DFT results

* Al3Cu3Ni3NbTi2 (Imm2): BLYP (remark: doubtful: it includes the strain energy of another functional's geometry) enthalpy of mixing ΔH_mix from the F-43m end members TiNiCuAl and NbNiCuAl -15.15 meV per atom